{"formula": "Hf2SSe3", "sg": "P2_1/m", "xc": "rVV10", "volume [Å³ per atom]": 25}
{"formula": "MnAl2Ge", "case": "(001) film, ≈8-Å-thick layer with the outermost Al substituted by In, indices in the ordered crystal's lattice basis", "xc": "DFT (r2SCAN)", "density of states within about 0.2 eV of the Fermi level [states/eV per atom]": 0.472, "spin polarisation near the Fermi level [%]": -32.69, "largest spin moment on one atom [μB]": 3.341}
{"formula": "In7AlAs8", "sg": "R3m", "case": "neutral As vacancy (site 8 of 8), 48-atom cell, from the pure elements", "xc": "r2SCAN+D3(BJ)-ATM", "remark": "doubtful: it includes the strain energy of another functional's geometry", "defect formation energy [eV]": 3.8}
{"formula": "WPd2Ag", "sg": "P4/mmm", "case": "neutral Ag vacancy, 32-atom cell", "xc": "r2SCAN+SOC", "density of states within about 0.4 eV of the Fermi level [states/eV per atom]": 0.554}
{"formula": "FeNi5W2", "sg": "I4/mmm", "xc": "DFT (r2SCAN)", "density of states within about 0.4 eV of the Fermi level [states/eV per atom]": 1.122, "shear modulus (Hill average) [GPa]": 90.49, "Young's modulus (Hill average) [GPa]": 244.6, "highest zone-centre vibration of the computed cell [cm⁻¹]": 256.9, "Poisson's ratio (Hill average)": 0.351, "longitudinal speed of sound in a polycrystal [km/s]": 5.552}
{"formula": "Sc2Pd2Ge3", "sg": "Cmcm", "xc": "PET-MAD-S 1.6 (machine-learned potential)", "remark": "without LO-TO splitting", "top optical phonon [cm⁻¹]": 295}
{"formula": "V3GaC", "sg": "Cmcm", "case": "(1 1 0) surface plane, 11.3 Å thick film", "xc": "MACE-MPA-0 (machine-learned potential)", "surface energy [J/m²]": 2.7}
{"formula": "Sc2ZnGa", "case": "(110) film, about 9 Å thick, with Au for the outermost Ga", "xc": "WC", "work function [eV]": 3.8}
{"formula": "HfS2", "sg": "R-3m", "case": "sheet, 4 layers", "xc": "r2SCAN+rVV10", "mean electron mass [electron masses]": 0.45}
{"formula": "LiNbO3-type magnesium titanate", "case": "Er_Mg defect, 1-in-8 replacement", "xc": "DFT (PBEsol)", "net spin moment of the cell [μB]": 2, "largest spin moment on one atom [μB]": 2.505}
{"formula": "Hf2MoPb", "sg": "P4/mmm", "xc": "PET-OMat-S (machine-learned potential)", "remark": "doubtful: it relaxed to a cell whose proportions differ from the given one's by over 8%", "volume [Å³ per atom]": 21}
{"formula": "AgCuO2", "sg": "P2_1/c", "case": "(0 0 1) surface plane, 4.8 Å thick film", "xc": "PBEsol+D3", "calculated band gap [eV]": 0.0}